{"compound": "gas-phase reaction Hf(MeCp)2(CH3)2 + SiH3NHSiH3 → Hf(N(SiH3)2)(MeCp)2(CH3) + CH4", "system": "second reactant: a molecular model of an imide bridge; surface modeled: silicon nitride", "method": "ωB97X-D3(BJ)", "reacting H-N bond distance in reactant 2 [angstrom]": 1.01, "Mayer bond order of the second reactant's reacting hydrogen–nitrogen bond": 0.91}